First-principles data

1. MgZnSi2P4 [I-4]: G0W0 with spin-orbit coupling calculated energy gap 2.22 eV
2. SrPrCuSe3 [Pnma]: HSE06 (remark: 4f levels left out) calculated direct band gap 1.82 eV
3. BaTa2Nb2O6 [P4/mmm]: r²SCAN bulk elastic modulus 217 GPa
4. stannite Ag2ZnSnS4: r2SCAN+rVV10 heat of formation -0.47 eV per atom
5. Li4GaTiSi2O8(PO4) [Cc]: r²SCAN V/N 10.6 Å³/atom
6. LaTa2Ge2 [I4/mmm]: r²SCAN theoretical density 10.37 g/cm^3, energy above the lowest-energy combination of other phases 19 meV/atom, cohesion energy 6.09 eV per atom, D(EF) 0.32 per eV per atom
7. InSeS [P21/c]: rev-vdW-DF2 V/N 26.1 Å³/atom
8. Ta3Os2 [Cmm2]: r²SCAN magnetization M 0.00 μB per atom
9. Pt3Al [Pm-3m], (221) surface: r²SCAN surface energy per unit area 1.97 J m⁻²
10. Zr7Ta8MoC16 [P-1]: r²SCAN theoretical density 10.41 g/cm^3, energy above the lowest-energy combination of other phases 23 meV/atom, cohesion energy 8.03 eV per atom, D(EF) 0.28 per eV per atom
11. Zn2Sn3O8 [P4332]: HSE06 (on a learned potential's structures, which DFT didn't relax again where its forces were small, with any size correction from that potential's own relaxations, and in HSE06's lattice) HSE06 3D percolation barrier for interstitial H migration 1.411 eV
12. Ba2TeBr2 [Pnma]: DD-RSH-CAM with spin-orbit coupling calculated minimum direct energy gap less the fundamental gap with the dielectric-dependent range-separated hybrid DD-RSH-CAM 0.00 eV
13. NiFe2Se4 [C2/m]: r²SCAN V/N 18.4 Å³/atom
14. Nb2Ru3Ge2 [R3m]: r²SCAN bulk elastic modulus 224 GPa
15. YNi5B2 [Immm]: RPBE RPBE adsorption energy of H -0.61 eV
16. La2TaN3 [Immm]: PBEsol, harmonic lowest non-acoustic phonon frequency at Γ using the PBEsol functional (negative values denote imaginary modes) 102 1/cm, PBEsol wavenumber of the highest mode at q = 0 with no LO-TO correction 627 1/cm, lowest cell-doubling zone-boundary phonon frequency from PBEsol (imaginary frequencies given as negative) -56 1/cm, most negative phonon frequency (PBEsol, 0 if no imaginary modes) -57 1/cm, ω_max (PBEsol phonons) 828 1/cm